DFT results

optB88-vdW//rev-vdW-DF2 gives decomposition of adsorbed CH2C(C)O to adsorbed CH2CO and adsorbed atomic carbon on the Ru(10-15) surface (remark: the same calculation in rev-vdW-DF2 missed its lab check) an activation energy from the adsorbed reactant of 1.48 eV.
harmonic free energies on rev-vdW-DF2 gives Co(0001) slab with a NH3 adsorbate layer (simulation cell of 0.85 nm² in the surface plane) (remark: not checked against measurements; rough, and ignores reactions) an equilibrium adlayer density at 200 °C in 10 Pa NH3 of 0.0 per nm², an equilibrium adlayer density at 300 °C in 10 Pa NH3 of 0.0 per nm² and an equilibrium adlayer density at 400 °C in 10 Pa NH3 of 0.0 per nm².
DD-RSH-CAM predicts that the Br_Te defect in trigonal tellurium (space group P3_121) has a nearest-neighbour Br–Te distance, charge state +1 of 2.90 angstrom, a displacement of Br from the lattice site in charge state +1 of 0.53 angstrom, a nearest-neighbour Br–Te distance, charge state 0 of 2.73 angstrom, a displacement of Br from the lattice site in charge state 0 of 0.49 angstrom, a nearest-neighbour Br–Te distance, charge state -1 of 2.68 angstrom and a displacement of Br from the lattice site in charge state -1 of 0.62 angstrom.
HISS gives a regular Si-O bond near the interface of Si4O5N2 on Si(001) (0.7 Å into the Si from interface 1, total charge 0, reaction: Si-O + H2 → Si-H + H-O) (remark: one path at one site in one model; not checked against measurements) an E_a (forward) of 1.25 eV, a reverse barrier of 1.53 eV and a total-energy change from initial to final state of -0.28 eV.